DFT results

Calculations on monoclinic (H3O)Cl·H2O in P21, no. 4 with r²SCAN+rVV10 yield a ρ_calc of 1.45 g/cm^3, an E_compound − E_competing phases of 18 meV per atom and a cohesive energy of 3.33 eV per atom. Experimentally, HCl(H2O)2 (solid, P21/c) has a density of 1.46 g/cm³. With r2SCAN meta-GGA, we obtain for NaCu4S4 in P-3m1 a ρ_calc of 4.46 g/cm^3, an E_compound − E_competing phases of 4 meV per atom, a cohesive energy of 3.64 eV per atom and an electronic DOS g(EF) of 0.24 per eV per atom.